Calculations on NaKRbCl3 (P21/m) with r²SCAN+rVV10 yield a density-of-states mass of conduction electrons of 0.44 m₀, a conduction band effective density of states Nc at 300 K of 7.4e+18 cm^-3, an energy offset of the second conduction band from the first of 1.00 eV, a valence-band hole effective mass of 2.1 m₀, a hole DOS effective mass of 6.3 m₀ and a hole effective density of states (Nv) at 300 K of 4e+20 cm^-3.

Calculations on ScMgIrSn (F-43m) with r2SCAN meta-GGA yield a density-of-states mass of conduction electrons of 3.9 m₀, a conduction band effective density of states Nc at 300 K of 1.9e+20 cm^-3, an energy offset of the second conduction band from the first of 1.09 eV, a valence-band hole effective mass of 0.42 m₀, a hole DOS effective mass of 2.8 m₀ and a hole effective density of states (Nv) at 300 K of 1.2e+20 cm^-3.

Calculations on SnHgRa2 (Fm-3m) with r2SCAN meta-GGA yield a density-of-states mass of conduction electrons of 0.76 m₀, a conduction band effective density of states Nc at 300 K of 1.6e+19 cm^-3, an energy offset of the second conduction band from the first of 0.96 eV, a valence-band hole effective mass of 0.77 m₀, a hole DOS effective mass of 2.6 m₀ and a hole effective density of states (Nv) at 300 K of 1e+20 cm^-3.

With r2SCAN meta-GGA, we obtain for PuAgNaS3 (P21/m) a density-of-states mass of conduction electrons of 6.3 m₀, a conduction band effective density of states Nc at 300 K of 3.9e+20 cm^-3, a gap to the next-higher conduction band in the same spin channel of 0.00 eV, an energy offset to the CBM of the other spin channel of 1.34 eV, a valence-band hole effective mass of 1.3 m₀ and a hole DOS effective mass of 1.6 m₀.

With r²SCAN+rVV10, we obtain for IrCs2Cl5F (I4mm) a density-of-states mass of conduction electrons of 7.5 m₀, a conduction band effective density of states Nc at 300 K of 5.1e+20 cm^-3, a gap to the next-higher conduction band in the same spin channel of 2.04 eV, an energy offset to the CBM of the other spin channel of 1.90 eV, a valence-band hole effective mass of 5.4 m₀ and a hole DOS effective mass of 3.9 m₀.

With r²SCAN+U, we obtain for RbFeSe2O7 (R-3m) a density-of-states mass of conduction electrons of 7.6 m₀, a conduction band effective density of states Nc at 300 K of 5.3e+20 cm^-3, a gap to the next-higher conduction band in the same spin channel of 0.01 eV, a valence-band hole effective mass of 5.8 m₀, a hole DOS effective mass of 8.4 m₀ and a hole effective density of states (Nv) at 300 K of 6.1e+20 cm^-3.

With r2SCAN meta-GGA, we obtain for VNpKO6 (C2) a density-of-states mass of conduction electrons of 5.3 m₀, a conduction band effective density of states Nc at 300 K of 3.1e+20 cm^-3, a gap to the next-higher conduction band in the same spin channel of 0.23 eV, an energy offset to the CBM of the other spin channel of 0.42 eV, a hole DOS effective mass of 24 m₀ and a hole effective density of states (Nv) at 300 K of 2.9e+21 cm^-3.

With r2SCAN meta-GGA, we obtain for TiScLiO4 (Imma) a density-of-states mass of conduction electrons of 1.2 m₀, a conduction band effective density of states Nc at 300 K of 3.2e+19 cm^-3, an energy offset of the second conduction band from the first of 0.14 eV, a valence-band hole effective mass of 2.2 m₀, a hole DOS effective mass of 3.1 m₀ and a hole effective density of states (Nv) at 300 K of 1.3e+20 cm^-3.

With r²SCAN+U, we obtain for zircon-type uranium(IV) silicate a density-of-states mass of conduction electrons of 16 m₀, a conduction band effective density of states Nc at 300 K of 1.5e+21 cm^-3, a gap to the next-higher conduction band in the same spin channel of 0.02 eV, a valence-band hole effective mass of 14 m₀, a hole DOS effective mass of 18 m₀ and a hole effective density of states (Nv) at 300 K of 1.9e+21 cm^-3.

With r²SCAN+U, we obtain for tetragonal spinel cadmium manganite a density-of-states mass of conduction electrons of 1.8 m₀, a conduction band effective density of states Nc at 300 K of 6.3e+19 cm^-3, a gap to the next-higher conduction band in the same spin channel of 0.08 eV, a valence-band hole effective mass of 2.1 m₀, a hole DOS effective mass of 5.2 m₀ and a hole effective density of states (Nv) at 300 K of 3e+20 cm^-3.

With r2SCAN meta-GGA, we obtain for Cr4CeS8 (R-3m) a density-of-states mass of conduction electrons of 22 m₀, a conduction band effective density of states Nc at 300 K of 2.6e+21 cm^-3, a gap to the next-higher conduction band in the same spin channel of 0.07 eV, an energy offset to the CBM of the other spin channel of 0.32 eV, a valence-band hole effective mass of 3.6 m₀ and a hole DOS effective mass of 8.2 m₀.

Calculations on PuLi2Cs2O6 (R-3m) with r2SCAN meta-GGA yield a density-of-states mass of conduction electrons of 46 m₀, a conduction band effective density of states Nc at 300 K of 7.9e+21 cm^-3, an energy offset of the second conduction band from the first of 1.07 eV, a valence-band hole effective mass of 6.9 m₀, a hole DOS effective mass of 16 m₀ and a hole effective density of states (Nv) at 300 K of 1.6e+21 cm^-3.